Computed values

LiMgPdF₆ [P4₂nm, tetragonal] by r2SCAN shifted to the HSE06 gap -> static index of refraction (electronic only) 1.63, ε_∞ 2.65, refractive index n (λ = 589 nm) 1.66, birefringence in the long-wavelength limit 0.041, optical birefringence at 589 nm 0.049, energy at which direct absorption first reaches 1 per micrometre 4.03 eV